Simulation summary

formula  symmetry  system  theory  remark  result
hexagonal As2 Fe1 Nb6(10-10) slab  P-62m  12.2 Å film  r2SCAN+rVV10  -  theoretical E_gap 0.0 eV
Ir2HgO6  P-31m  neutral Ir vacancy, 27-atom cell, from the pure elements  BLYP  doubtful: it includes the strain energy of another functional's geometry  formation energy E_f 3.6 eV
Sc2BiSbTe6  -  P substituting for Te (site 1 of 6) in a sheet, 1 in 12  DFT-LDA  doubtful  WF 6.0 eV
trigonal Ac1 Li2 Na1 P2  P-3m1  -  GGA-PBEsol  -  shear modulus (VRH average) 42.23 GPa; polycrystalline Young's modulus (Hill) 100.0 GPa; c11 113.2 GPa; c12 25.46 GPa